Calculated properties

| Crystal | Symmetry | Case | Theory | Remark | Result |
|---|---|---|---|---|---|
| bare monoclinic HfO2(001) | - | surface Hf atom (bonded to 4 O, and to N of the adsorbate; 0.8 Å below the adsorbate-free surface's top heavy atom) beside intact adsorbed pyridine, coverage 0.95 per nm² | r²SCAN+rVV10 | the surface is metastable, as it has a lower form; a bond of the surface opens | shortest bond length Hf-O 1.91 Å; longest bond length Hf-O 2.13 Å; bond length Hf-N (to the adsorbate) 2.28 Å |
| Al(C2H5)(hfac) adsorbed on Al-terminated θ-CuAl2(001) | - | hfac: hexafluoroacetylacetonate | rev-vdW-DF2 | - | work function change on adsorption (one adsorbate per 1.83 nm²) 0.26 eV; highest harmonic wavenumber of the adsorbate 3092 cm-1 |
| wurtzite ZnO alloyed with Sr at 4.17% of the cation sites | - | zero pressure, one Zn46Sr2O48 SQS, single-domain state | DFT-HSE06 | not checked against measurements | piezoelectric constant e33 1.19 C/m²; piezoelectric constant e31 -0.56 C/m²; piezoelectric constant e15 -0.44 C/m²; piezoelectric constant e31,f of a clamped film -1.16 C/m² |
| Ge | - | Ge_i, at the measured lattice, charge +1, spin 1/2, about Cs symmetry, nucleus: Ge with 4 Ge at 2.41 to 2.45 Å, 2.41 Å from the atom with the most spin | DD-PBE0 on HSE06 geometries | this charge is never the stable one; the isotropic part lacks core polarization | isotropic ⁷³Ge hyperfine coupling a -15.8 MHz; axial ⁷³Ge hyperfine coupling b (A∥ = a + 2b) -2.64 MHz |
| ScF3(100) at its sixfold site | - | reaction Sc* + 3 F* + Sn(acac)2(g) → Sc vacancy + ScF2(acac)(g) + SnF(acac)(g) at a top Sc atom (originally bonded to 6 F), 1.62 nm² cell | r²SCAN+rVV10 | this method missed its lab check on which materials etch; includes a rearrangement of the surface; the vacancy's form may be peculiar to r2SCAN+rVV10 | overall reaction energy per atom removed 3.44 eV |
| amorphous InGaZnO4 of low density (4.75 g/cm³) | - | O atom (bonded to 2 Ga and 1 Zn at 1.83 to 1.90 Å), defect-free, quenched sample 3 | HSE06 on r²SCAN geometries | such values missed their lab check; a learned potential made the glass | quadrupole coupling C_Q of ¹⁷O 4.65 MHz |
| SiCl2F2_ad → SiCl2F_ad + F_ad on δ-Ni2Si (100) (Ni-terminated, axes b < a < c) | - | - | r²SCAN+rVV10//rev-vdW-DF2 | not checked against measurements | reaction energy (each species adsorbed separately) -0.07 eV |
| 4H-SiC | P63mc | vacancy on C's site, 4H polytype, quasi-cubic (k) C site, charge +2, no free-carrier scattering, 1e20 defects/cm³, 300 K, relaxation-time approximation | r²SCAN + T-matrix and Boltzmann transport | this method missed its lab check on dopants that give free carriers; the defect's scattering is probably a little low; a lower structure may have been missed; this charge state may not be the stable one | phonon frequency (below which 50% of the heat is carried) 2.6 THz; phonon mean free path (below which 50% of the heat is carried) 1700 nm |